When TiW (Pmma) is calculated with r²SCAN, the Ti-3d N(EF) per eV per Ti atom is 1.12 and the W-5d N(EF) per eV per W atom is 0.72.
When Ca2AgGaN (P21/m) is calculated with r²SCAN, the Ca-3d N(EF) per eV per Ca atom is 0.27, the Ag-4d N(EF) per eV per Ag atom is 0.028, the Ga-4s N(EF) per eV per Ga atom is 0.051, the Ga-4p N(EF) per eV per Ga atom is 0.27 and the N-2p N(EF) per eV per N atom is 0.10.
We ran r²SCAN on LaPtGa (P6_3/mmc) and found that its La-5d N(EF) per eV per La atom is 0.79, its La-4f N(EF) per eV per La atom is 0.12, its Pt-5d N(EF) per eV per Pt atom is 0.23, its Ga-4s N(EF) per eV per Ga atom is 0.031 and its Ga-4p N(EF) per eV per Ga atom is 0.78.
When VCrFe14 (Cmmm) is calculated with r²SCAN, the V-3d N(EF) per eV per V atom is 0.35, the Cr-3d N(EF) per eV per Cr atom is 0.53 and the Fe-3d N(EF) per eV per Fe atom is 0.35.
We ran r²SCAN on ScCu2Al2 (I4/mmm) and found that its Sc-3d N(EF) per eV per Sc atom is 0.93, its Cu-3d N(EF) per eV per Cu atom is 0.10 and its Al-3p N(EF) per eV per Al atom is 0.41.
We ran r²SCAN on Y4In5 (P6_3/mcm) and found that its Y-4d N(EF) per eV per Y atom is 0.88, its In-5s N(EF) per eV per In atom is 0.066 and its In-5p N(EF) per eV per In atom is 0.37.
We ran r²SCAN on TbRu2CP (Cmcm) and found that its Tb-5d N(EF) per eV per Tb atom is 0.25, its Ru-4d N(EF) per eV per Ru atom is 0.47, its C-2p N(EF) per eV per C atom is 0.11 and its P-3p N(EF) per eV per P atom is 0.089.
When AuRhSe4 (P2/m) is calculated with r²SCAN, the Au-5d N(EF) per eV per Au atom is 0.011, the Rh-4d N(EF) per eV per Rh atom is 0.016 and the Se-4p N(EF) per eV per Se atom is 0.017.
We ran r²SCAN on NbV2Rh (Ama2) and found that its Nb-4d N(EF) per eV per Nb atom is 0.39, its V-3d N(EF) per eV per V atom is 0.69 and its Rh-4d N(EF) per eV per Rh atom is 0.30.
When LaNi2Zn10 (Fmmm) is calculated with r²SCAN, the La-5d N(EF) per eV per La atom is 1.14, the La-4f N(EF) per eV per La atom is 0.084, the Ni-3d N(EF) per eV per Ni atom is 0.64 and the Zn-3d N(EF) per eV per Zn atom is 0.009.
We ran r²SCAN on La4Rh3Ga (Pmm2) and found that its La-5d N(EF) per eV per La atom is 0.59, its La-4f N(EF) per eV per La atom is 0.063, its Rh-4d N(EF) per eV per Rh atom is 0.21, its Ga-4s N(EF) per eV per Ga atom is 0.023 and its Ga-4p N(EF) per eV per Ga atom is 0.62.
When Y4Ru3Zn (P4/mmm) is calculated with r²SCAN, the Y-4d N(EF) per eV per Y atom is 0.41, the Ru-4d N(EF) per eV per Ru atom is 0.43 and the Zn-3d N(EF) per eV per Zn atom is 0.010.
We ran r²SCAN on Hf2FeGe (P21/m) and found that its Hf-5d N(EF) per eV per Hf atom is 0.55, its Fe-3d N(EF) per eV per Fe atom is 0.36, its Ge-4s N(EF) per eV per Ge atom is 0.012 and its Ge-4p N(EF) per eV per Ge atom is 0.12.
We ran r²SCAN on Y4Cu3O4S4 (I-42m) and found that its Y-4d N(EF) per eV per Y atom is 0.042, its Cu-3d N(EF) per eV per Cu atom is 0.79, its O-2p N(EF) per eV per O atom is 0.058 and its S-3p N(EF) per eV per S atom is 0.77.
When TiRhGa3 (Pm-3m) is calculated with r²SCAN, the Ti-3d N(EF) per eV per Ti atom is 1.54, the Rh-4d N(EF) per eV per Rh atom is 0.45, the Ga-4s N(EF) per eV per Ga atom is 0.053 and the Ga-4p N(EF) per eV per Ga atom is 0.18.
We ran r²SCAN on La2InAl (Imm2) and found that its La-5d N(EF) per eV per La atom is 0.47, its La-4f N(EF) per eV per La atom is 0.067, its In-5s N(EF) per eV per In atom is 0.025, its In-5p N(EF) per eV per In atom is 0.22 and its Al-3p N(EF) per eV per Al atom is 0.25.
We ran r²SCAN on Fe2Co2Pt3 (Cmmm) and found that its Fe-3d N(EF) per eV per Fe atom is 0.54, its Co-3d N(EF) per eV per Co atom is 0.45 and its Pt-5d N(EF) per eV per Pt atom is 0.19.
We ran r²SCAN on ErTiGe (P4/nmm) and found that its Er-5d N(EF) per eV per Er atom is 0.51, its Ti-3d N(EF) per eV per Ti atom is 0.47, its Ge-4s N(EF) per eV per Ge atom is 0.005 and its Ge-4p N(EF) per eV per Ge atom is 0.095.
When Mn2Pd6Sb (C2/m) is calculated with r²SCAN, the Mn-3d N(EF) per eV per Mn atom is 0.23, the Pd-4d N(EF) per eV per Pd atom is 0.44, the Sb-5s N(EF) per eV per Sb atom is 0.091 and the Sb-5p N(EF) per eV per Sb atom is 0.73.
When Ba2LaTe3 (P-3m1) is calculated with r²SCAN+rVV10, the Ba-5d N(EF) per eV per Ba atom is 0.30, the La-5d N(EF) per eV per La atom is 1.07, the La-4f N(EF) per eV per La atom is 0.18, the Te-5s N(EF) per eV per Te atom is 0.001 and the Te-5p N(EF) per eV per Te atom is 0.043.
When BaAu4In3 (P4/mmm) is calculated with r²SCAN, the Ba-5d N(EF) per eV per Ba atom is 0.35, the Au-5d N(EF) per eV per Au atom is 0.068, the In-5s N(EF) per eV per In atom is 0.099 and the In-5p N(EF) per eV per In atom is 0.50.
We ran r²SCAN on Mg3Zr4 (P63/m) and found that its Zr-4d N(EF) per eV per Zr atom is 1.04.
We ran r²SCAN on Ag4SbS4 (Cmcm) and found that its Ag-4d N(EF) per eV per Ag atom is 0.045, its Sb-5s N(EF) per eV per Sb atom is 0.22, its Sb-5p N(EF) per eV per Sb atom is 0.092 and its S-3p N(EF) per eV per S atom is 0.22.
We ran r²SCAN on Cu6AsSe2 (C2/c) and found that its Cu-3d N(EF) per eV per Cu atom is 0.26, its As-4s N(EF) per eV per As atom is 0.021, its As-4p N(EF) per eV per As atom is 0.69 and its Se-4p N(EF) per eV per Se atom is 0.61.
When La2NiPt3P4 (P-4m2) is calculated with r²SCAN, the La-5d N(EF) per eV per La atom is 0.22, the La-4f N(EF) per eV per La atom is 0.064, the Ni-3d N(EF) per eV per Ni atom is 0.66, the Pt-5d N(EF) per eV per Pt atom is 0.21 and the P-3p N(EF) per eV per P atom is 0.23.
We ran r²SCAN on Pd5Sn2 (Cccm) and found that its Pd-4d N(EF) per eV per Pd atom is 0.27, its Sn-5s N(EF) per eV per Sn atom is 0.089 and its Sn-5p N(EF) per eV per Sn atom is 0.37.
When Hf2Ru5GaB2 (P4/mbm) is calculated with r²SCAN, the Hf-5d N(EF) per eV per Hf atom is 0.43, the Ru-4d N(EF) per eV per Ru atom is 0.83, the Ga-4s N(EF) per eV per Ga atom is 0.005, the Ga-4p N(EF) per eV per Ga atom is 0.18 and the B-2p N(EF) per eV per B atom is 0.084.
When Ag2AuZn (I4/mmm) is calculated with r²SCAN, the Ag-4d N(EF) per eV per Ag atom is 0.042, the Au-5d N(EF) per eV per Au atom is 0.068 and the Zn-3d N(EF) per eV per Zn atom is 0.006.
When Y5Zn2Bi (I4/mcm) is calculated with r²SCAN, the Y-4d N(EF) per eV per Y atom is 0.84, the Zn-3d N(EF) per eV per Zn atom is 0.021, the Bi-6s N(EF) per eV per Bi atom is 0.005 and the Bi-6p N(EF) per eV per Bi atom is 0.053.
When ScCoAs2 (P4/nmm) is calculated with r²SCAN, the Sc-3d N(EF) per eV per Sc atom is 0.62, the Co-3d N(EF) per eV per Co atom is 0.85, the As-4s N(EF) per eV per As atom is 0.026 and the As-4p N(EF) per eV per As atom is 0.29.
When Y5InAl2 (I4/mcm) is calculated with r²SCAN, the Y-4d N(EF) per eV per Y atom is 0.71, the In-5s N(EF) per eV per In atom is 0.007, the In-5p N(EF) per eV per In atom is 0.13 and the Al-3p N(EF) per eV per Al atom is 0.29.
When BaHf2CuP4 (Cmcm) is calculated with r²SCAN, the Ba-5d N(EF) per eV per Ba atom is 0.15, the Hf-5d N(EF) per eV per Hf atom is 0.22, the Cu-3d N(EF) per eV per Cu atom is 0.29 and the P-3p N(EF) per eV per P atom is 0.36.